Simulation summary

NiAgCu3 (space group R3m)
functional: r²SCAN+rVV10
D(E) averaged from about 0.2 eV below to about 0.2 eV above EF: 0.442 states/eV per atom
DOS spin polarization near EF: -28.15 %
maximum site-projected spin moment: 0.479 μ_B

CuScB (space group Cmcm)
functional: LDA
D(E) averaged from about 0.2 eV below to about 0.2 eV above EF: 0.379 states/eV per atom

AuMoV₂ (110) surface (space group P4/mmm), d_slab = 8.8 Å
functional: HISS
D(E) averaged from about 0.2 eV below to about 0.2 eV above EF: 0.630 states/eV per atom

Co₂CaB₂N (space group I4/mmm)
functional: PBEsol
D(E) averaged from about 0.2 eV below to about 0.2 eV above EF: 0.658 states/eV per atom
DOS spin polarization near EF: -30.28 %
Voigt–Reuss–Hill shear modulus: 87.71 GPa
Hill-averaged Young's modulus: 229.2 GPa
elastic stiffness c11: 263.8 GPa
elastic stiffness c12: 176.8 GPa

Mo₃Nb₂Ta (010) surface (space group Amm2), d_slab = 4.8 Å
functional: MS-B86bl
D(E) averaged from about 0.2 eV below to about 0.2 eV above EF: 0.875 states/eV per atom

Zr₂SSeTe₂ (space group Pm), two-dimensional crystal, 3-layer slab
functional: LDA
D(E) averaged from about 0.2 eV below to about 0.2 eV above EF: 0.194 states/eV per atom

CuSnSb (space group P3m1), (11-20) surface, 10.1 Å film
functional: r2SCAN
D(E) averaged from about 0.2 eV below to about 0.2 eV above EF: 0.333 states/eV per atom

YRh2GaSi (space group P4/nmm), (100) surface, 8.1 Å film
functional: BEEF-vdW
remark: doubtful
D(E) averaged from about 0.2 eV below to about 0.2 eV above EF: 0.547 states/eV per atom

CuAg₂Mg (space group Fm3̄m)
functional: PBEsol
D(E) averaged from about 0.2 eV below to about 0.2 eV above EF: 0.296 states/eV per atom
average Fermi velocity: 12.22 10⁵ m/s
Voigt–Reuss–Hill shear modulus: 21.50 GPa
Hill-averaged Young's modulus: 60.20 GPa
elastic stiffness c11: 102.8 GPa
elastic stiffness c12: 99.54 GPa

Cu₄Ni₃Co (112̄0) surface (space group R3m), d_slab = 4.9 Å
functional: r2SCAN
D(E) averaged from about 0.2 eV below to about 0.2 eV above EF: 0.664 states/eV per atom
DOS spin polarization near EF: -38.81 %
maximum site-projected spin moment: 2.111 μ_B

Cu₂AgCo₃ (112̄0) surface (space group P3m1), d_slab = 7.7 Å
functional: PBEsol
D(E) averaged from about 0.2 eV below to about 0.2 eV above EF: 0.853 states/eV per atom
DOS spin polarization near EF: -56.09 %
maximum site-projected spin moment: 1.878 μ_B

Co₃Fe₂, (0001) slab, parent-cubic {111} orientation, thickness of about 8 Å, with replacement of the outermost cobalt by manganese
functional: LDA
D(E) averaged from about 0.2 eV below to about 0.2 eV above EF: 1.159 states/eV per atom
DOS spin polarization near EF: -15.52 %
maximum site-projected spin moment: 3.632 μ_B

CrHfSi (010) surface (space group Pnma), d_slab = 6.8 Å
functional: r2SCAN
D(E) averaged from about 0.2 eV below to about 0.2 eV above EF: 0.592 states/eV per atom

AlCu₂Pt (100) surface (space group I4̄m2), d_slab = 3.7 Å
functional: HISS
remark: doubtful
D(E) averaged from about 0.2 eV below to about 0.2 eV above EF: 0.316 states/eV per atom

Al₂Zn₂Ca (110) surface (space group P4/nmm), d_slab = 4.1 Å
functional: PBEsol
D(E) averaged from about 0.2 eV below to about 0.2 eV above EF: 0.583 states/eV per atom

Sc₃PTe (010) surface (space group P2₁/m), d_slab = 7.8 Å
functional: HISS+SOC
D(E) averaged from about 0.2 eV below to about 0.2 eV above EF: 0.484 states/eV per atom

Au₂Co₃Ta₂ (0001) surface (space group R3̄m), d_slab = 6.6 Å
functional: PBEsol
D(E) averaged from about 0.2 eV below to about 0.2 eV above EF: 0.838 states/eV per atom
DOS spin polarization near EF: -20.72 %
maximum site-projected spin moment: 1.315 μ_B

In₂Hf₆N (space group P3̄m1)
functional: rev-vdW-DF2
D(E) averaged from about 0.2 eV below to about 0.2 eV above EF: 0.899 states/eV per atom

Ga₂InBaGe (100) surface (space group C2), d_slab = 4.8 Å
functional: AM05
remark: doubtful
D(E) averaged from about 0.2 eV below to about 0.2 eV above EF: 0.870 states/eV per atom

AuPd₈Fe₂, (001) slab, ~12 Å thick, indexed on the ordered crystal's axes, outermost Pd replaced by Pt
functional: PBEsol
D(E) averaged from about 0.2 eV below to about 0.2 eV above EF: 0.782 states/eV per atom
DOS spin polarization near EF: -40.89 %
maximum site-projected spin moment: 3.385 μ_B

PtBaSi₃ (100) surface (space group I4mm), d_slab = 11.0 Å
functional: HISS
D(E) averaged from about 0.2 eV below to about 0.2 eV above EF: 0.353 states/eV per atom

CrMo₃C₄ (100) surface (space group Imm2), d_slab = 5.7 Å
functional: PBEsol
D(E) averaged from about 0.2 eV below to about 0.2 eV above EF: 0.602 states/eV per atom

alpha-NiS (space group P63/mmc), (10-10) surface, 5.9 Å film
functional: r2SCAN
D(E) averaged from about 0.2 eV below to about 0.2 eV above EF: 0.520 states/eV per atom

PdAg3, (100) film, about 12 Å thick ({0001} on the underlying hexagonal axes), with Li for the outermost Ag
functional: r2SCAN
D(E) averaged from about 0.2 eV below to about 0.2 eV above EF: 0.239 states/eV per atom